Calculated properties

Within r²SCAN, NaTi(CN2)2 (Pbcn) is found to have a net magnetization of 0.12 μB per atom.

Within r²SCAN+rVV10, SnHg$_{2}$Cu$_{2}$Se$_{5}$ (P4/mmm) is found to have a mean atomic volume of 23.1 Å3/atom.

Within r²SCAN, the Co$_{3}$Si(20$\bar{2}$1) surface (P6$_{3}$/mmc) is found to have a workfunction of 4.58 eV.

SrMn3HfN5 (Cmcm) was studied in HSE06, where its theoretical min. direct gap equals 0.45 eV and its density ρ equals 6.45 g/cc.

Pa$_{2}$BiS$_{6}$ (P$\bar{3}$) was studied in r²SCAN+rVV10, harmonic, where its lowest optical phonon frequency ω$_{opt}$(Γ) in r2SCAN (< 0 if imaginary) equals 33 cm-1, its r2SCAN frequency of the highest-lying Γ phonon before the LO-TO correction equals 325 cm-1, its r2SCAN minimum phonon frequency ω$_{min}$ over cell-doubling modes (< 0 if imaginary) equals 24 cm-1, its max. imag. phonon freq. (r2SCAN, listed as negative, 0 if none) equals 0 cm-1, its highest lattice vibrational frequency from the r2SCAN meta-GGA equals 325 cm-1 and its mean phonon wavenumber at the r²SCAN level equals 180 cm-1.

Within r²SCAN+U, In$_{2}$NiCaO$_{5}$ (Pbam) is found to have a formation enthalpy of -2.04 eV atom⁻¹.

rock salt MnO was studied in r²SCAN, where its net magnetization equals 0.00 μB per atom.

Within r²SCAN, the (21$\bar{3}$0) surface of moissanite-6H (SiC) is found to have a surface energy of 3.30 J/m^2. Experiment gives SiC (phase not stated) a mean surface energy of 2.8 J/m² (ceramic).

Ca$_{2}$AsN$_{3}$ (Cmc2$_{1}$) was studied in r²SCAN, where its density ρ equals 3.62 g/cc and its cohesive energy (E$_{coh}$) equals 4.35 eV atom⁻¹.

Within r²SCAN+U+rVV10, CoMoF7 (P21/m) is found to have a density ρ of 3.64 g/cc and a decomposition energy ΔE$_{d}$ (compound minus competing phases) of 40 meV per atom.

Within PBEsol+DMFT at 600 K with J = 0 eV and a fixed double counting, Pd$_{2}$Co$_{3}$V (P$\bar{6}$2m) (j: 0.0, double counting: fixed, bands: pbesol, kelvin: 600) is found to have a share of the density of states projected onto magnetic ions at the poorer gap edge in dynamical mean-field theory (0 if there is no gap or a wide band sets it) of 0.00 %.

Mo$_{3}$SnSiN$_{5}$ (P$\bar{3}$) was studied in r²SCAN+rVV10, where its density ρ equals 6.44 g/cc, its decomposition energy ΔE$_{d}$ (compound minus competing phases) equals 40 meV per atom and its electronic DOS g(E$_{F}$) equals 0.10 per eV per atom.

Within r²SCAN, Zn$_{3}$CuO$_{3}$ (Cmc2$_{1}$) is found to have a mean atomic volume of 12.0 Å3/atom.

GaBiCaB$_{2}$O$_{7}$ (Cmm2) was studied in r²SCAN, where its net magnetization equals 0.00 μB per atom.

Ba$_{2}$Sb$_{2}$O$_{5}$ (Pnma) was studied in HSE06, where its theoretical E$_{gap}$ equals 3.38 eV.

the ZnMnCaP$_{2}$(11$\bar{1}$) surface (P2$_{1}$/m) was studied in r²SCAN, where its IP equals 3.93 eV.

Within r²SCAN+rVV10, YEuCsF$_{7}$ (Cm) (remark: the magnetic order is undecided) is found to have a maximum local magnetic moment of 5.88 μB and a saturation magnetization of 0.39 T.

Sn$_{4}$Pd$_{4}$VHf$_{3}$ (P$\bar{4}$3m) (double counting: fixed, bands: pbesol, kelvin: 600) was studied in PBEsol+DMFT at 600 K with a fixed double counting, paramagnetic, where its E$_{g}$ (DMFT, paramagnetic) equals 0.0 eV, its ratio of the DMFT effective mass to the band mass equals 2.41, its Sommerfeld constant per formula unit calculated within DMFT equals 60.2 mJ/(mol K²), its largest long-lived local moment along one axis in paramagnetic DMFT equals 1.77 μB and its largest DMFT instantaneous on-site magnetic moment (z component) equals 2.55 μB.

Within r²SCAN, NaLaV2O6 (Fm-3m) is found to have a maximum local magnetic moment of 0.62 μB, a saturation magnetization of 0.00 T, an unsigned degree of spin polarisation at E$_{F}$ of 0.00 % and a ferromagnetic stabilization energy relative to the lowest competing magnetic order of -13 meV per magnetic atom.

Within r²SCAN, Cs$_{4}$CNBr$_{3}$ (Aem2) is found to have a modulus of rigidity of 7 GPa and a Young's modulus of elasticity of 19 GPa.

RhNb2O7 (Pnma) was studied in r²SCAN+rVV10, where its maximum local magnetic moment equals 0.32 μB, its saturation magnetization equals 0.00 T and its ferromagnetic stabilization energy relative to the lowest competing magnetic order equals -7 meV per magnetic atom.

Within r²SCAN+U, CrScF$_{5}$ (C2/c) is found to have a decomposition energy ΔE$_{d}$ (compound minus competing phases) of 30 meV per atom.

Within r²SCAN+U, VAgP$_{2}$O$_{7}$ (P2$_{1}$/c) is found to have a mean atomic volume of 12.0 Å3/atom.

Within r²SCAN+rVV10, Bi2ZnZrO6 (Cc) is found to have a formation enthalpy of -2.09 eV atom⁻¹.

Mg2NBr (R-3m) was studied in r²SCAN, where its E$_{rel}$ (chalcopyrite) equals 36 meV per atom.

Within r²SCAN, CaTiRhAgBi3 (Pmm2) is found to have a maximum local magnetic moment of 0.80 μB, a saturation magnetization of 0.00 T, an unsigned degree of spin polarisation at E$_{F}$ of 0.00 % and a ferromagnetic stabilization energy relative to the lowest competing magnetic order of -14 meV per magnetic atom.

ZrGa$_{2}$NiN$_{4}$ (Cm) was studied in r²SCAN, where its formation enthalpy equals -0.75 eV atom⁻¹.

Al$_{4}$Nb$_{2}$Y (I4/mmm) was studied in r²SCAN+DMFT at 600 K with a fixed double counting, paramagnetic, where its E$_{g}$ (DMFT, paramagnetic) equals 0.0 eV, its ratio of the DMFT effective mass to the band mass equals 1.06, its Sommerfeld constant per formula unit calculated within DMFT equals 7.7 mJ/(mol K²), its largest DMFT instantaneous on-site magnetic moment (z component) equals 1.74 μB and its largest long-lived local moment along one axis in paramagnetic DMFT equals 0.12 μB.

Mn$_{5}$Ge$_{2}$SiB (Cmcm) was studied in r²SCAN, where its density ρ equals 7.02 g/cc, its decomposition energy ΔE$_{d}$ (compound minus competing phases) equals 59 meV per atom, its cohesive energy (E$_{coh}$) equals 4.10 eV atom⁻¹ and its electronic DOS g(E$_{F}$) equals 0.28 per eV per atom.

FeCsO$_{2}$ (Fd$\bar{3}$m) was studied in r²SCAN+U, where its density ρ equals 4.71 g/cc.

Within r²SCAN, the MnTc$_{2}$B(112) surface (Cmcm) is found to have a workfunction of 4.63 eV.

Na$_{2}$TeO$_{3}$ (P2$_{1}$/c) was studied in G₀W₀@r²SCAN, before the exciton, where its theoretical QP gap E$_{g}$ (G₀W₀, no e–h interaction) equals 5.72 eV.